Calculated properties

crystal & symmetry & theory & result \\
\hline
UNi4Zn & F-43m & r2SCAN & per-atom electron population of the occupied Zn(3d) states 9.9; centre of gravity of the occupied Zn 3d states with respect to the Fermi energy -7.53 eV \\
C14H19NO3 & P2_1 & r2SCAN+rVV10 & per-atom electron population of the occupied C(2p) states 2.8; occupied C 2p band center relative to the valence band maximum -4.37 eV; per-atom electron population of the occupied H(1s) states 0.7; occupied H 1s band center relative to the valence band maximum -4.89 eV; per-atom electron population of the occupied O(2p) states 4.7; occupied O 2p band center relative to the valence band maximum -3.13 eV \\
C12H10Cl2Cu2N2 & P21/c & r2SCAN+rVV10 & per-atom electron population of the occupied C(2p) states 2.6; occupied C 2p band center relative to the valence band maximum -6.16 eV; per-atom electron population of the occupied Cl(3p) states 5.6; occupied Cl 3p band center relative to the valence band maximum -4.25 eV \\
CoRhIO6 & P-31c & r2SCAN & per-atom electron population of the occupied O(2p) states 4.8; occupied O 2p band center relative to the valence band maximum -4.29 eV \\
CaAl2Si2O7(OH)2·H2O & Pna2_1 & r2SCAN & per-atom electron population of the occupied O(2p) states 5.2; occupied O 2p band center relative to the valence band maximum -2.79 eV \\
YMg5Ir2 & Immm & r2SCAN & per-atom electron population of the occupied Y(4d) states 2.1; centre of gravity of the occupied Y 4d states with respect to the Fermi energy -2.25 eV; per-atom electron population of the occupied Ir(5d) states 8.7; centre of gravity of the occupied Ir 5d states with respect to the Fermi energy -2.38 eV \\
KNaBe2F6 & C2/c & r2SCAN & per-atom electron population of the occupied K(3p) states 6.0; occupied K 3p band center relative to the valence band maximum -9.10 eV; per-atom electron population of the occupied F(2p) states 5.7; occupied F 2p band center relative to the valence band maximum -1.50 eV \\
LiRh & P-6m2 & r2SCAN & per-atom electron population of the occupied Rh(4d) states 8.4; centre of gravity of the occupied Rh 4d states with respect to the Fermi energy -2.31 eV \\
Rb2TlUTe4 & P2/m & r2SCAN+rVV10 & per-atom electron population of the occupied Rb(4p) states 6.0; centre of gravity of the occupied Rb 4p states with respect to the Fermi energy -11.41 eV; per-atom electron population of the occupied Tl(6s) states 1.8; centre of gravity of the occupied Tl 6s states with respect to the Fermi energy -4.63 eV; per-atom electron population of the occupied Tl(6p) states 1.3; per-atom electron population of the occupied U(6d) states 2.5 \\
andalusite (Al2SiO5) & - & r2SCAN & per-atom electron population of the occupied Al(3p) states 0.7; occupied Al 3p band center relative to the valence band maximum -4.01 eV; per-atom electron population of the occupied Si(3p) states 0.9; occupied Si 3p band center relative to the valence band maximum -4.74 eV; per-atom electron population of the occupied O(2p) states 5.2; occupied O 2p band center relative to the valence band maximum -3.00 eV \\
YRh2Ge2 & I4/mmm & r2SCAN & per-atom electron population of the occupied Y(4d) states 2.0; centre of gravity of the occupied Y 4d states with respect to the Fermi energy -2.85 eV; per-atom electron population of the occupied Rh(4d) states 8.4; centre of gravity of the occupied Rh 4d states with respect to the Fermi energy -3.17 eV; per-atom electron population of the occupied Ge(4s) states 1.3; centre of gravity of the occupied Ge 4s states with respect to the Fermi energy -9.74 eV \\
CaIrIn5 & P4/mmm & r2SCAN & per-atom electron population of the occupied Ir(5d) states 8.2; centre of gravity of the occupied Ir 5d states with respect to the Fermi energy -2.57 eV; per-atom electron population of the occupied In(5s) states 1.2; centre of gravity of the occupied In 5s states with respect to the Fermi energy -5.62 eV; per-atom electron population of the occupied In(5p) states 2.1; centre of gravity of the occupied In 5p states with respect to the Fermi energy -3.18 eV \\